Calculated properties

Calculations on a neutral Pb atom on Ge's site in 2×1-reconstructed clean Ge(001) surface at −3.0% biaxial in-plane strain (1.20 nm² supercell) with HSE06-D3(BJ)//r2SCAN+rVV10 (remark: r2SCAN+rVV10 missed its lab check; includes a rearrangement of the surface) yield an E_seg, 9th → 2nd layer (negative if favorable) of -0.41 eV, an E_seg, 9th → 3rd layer, under a dimer row (negative if favorable) of -0.22 eV and a segregation energy from the ninth to the fourth atomic layer (under a dimer row), negative if favourable of 0.06 eV. With RPBE//r2SCAN+rVV10, we obtain for a neutral Bi atom on Si's site in clean Si(001)-2×1, with its top layer of P (2.36 nm² cell) (remark: r2SCAN+rVV10 missed its lab check) an E_seg, 9th → 2nd layer (negative if favorable) of -1.05 eV, a third-layer segregation energy between the dimer rows, referenced to the ninth layer, negative if favourable of -0.49 eV, a segregation energy from the ninth to the fourth atomic layer (between the dimer rows), negative if favourable of -0.32 eV, a segregation energy from the ninth to the fourth atomic layer (under a dimer row), negative if favourable of 0.36 eV and an E(layer 6) − E(layer 9) of 0.00 eV.